First-principles data

1. corundum (Al2O3), Ge–O defect pair (Ge_Al–O_i), charge 0, spin 1/2, about C1 symmetry, nucleus: Al with 7 O at 1.87 to 2.12 Å, 2.01 Å from the atom with the most spin: DD-PBE0 on HSE06 geometries (remark: this charge is never the stable one) aluminum-27 nuclear quadrupole coupling eQV_zz/h -2.32 MHz, site spin magnetisation (Voronoi-cell integration) -0.008 electrons
2. AlN, substitutional K impurity at the Al site (KAl), charge -1, spin 1/2, about Cs symmetry, nucleus: Al with 4 N at 1.88 to 1.91 Å, 3.19 Å from the atom with the most spin: DD-PBE0 on HSE06 geometries aluminum-27 nuclear quadrupole coupling eQV_zz/h 2.53 MHz, site spin magnetisation (Voronoi-cell integration) -0.001 electrons